Simulation summary

crystal; symmetry; case; functional; remark; result
Heusler GdAu2In; -; -; r2SCAN; -; net spin moment 1.79 μ_B/atom
TiSn3O8; Immm; -; revTPSS; doubtful; effective mass of electrons 0.41 m₀
NbSe2; P63/mmc; Y substituting for Nb (site 2 of 2), 1 in 12; vdW-DF-cx; -; electronic DOS in a window of about ±0.4 eV centered on the Fermi energy 0.612 states/eV per atom
La3Al2Ge4; No. 12; -; LDA; -; electronic DOS in a window of about ±0.4 eV centered on the Fermi energy 0.515 states/eV per atom
Ga3AlP4; No. 20; Pb_Al, on 1 of 8 sublattice sites; r2SCAN; -; ΔE_sub 3.01 eV
Sr3Au2Ge2; No. 12; (001) surface, d_slab = 21.7 Å; PBEsol; -; work function 3.01 eV
W2SnS4Se2; P1; Te substituting for S (site 4 of 4), 1 in 16; N12; doubtful: it includes the strain energy of another functional's geometry; ΔE_sub 0.56 eV
Nb2WTiC4; No. 160; -; r2SCAN; -; E_form -0.60 eV/atom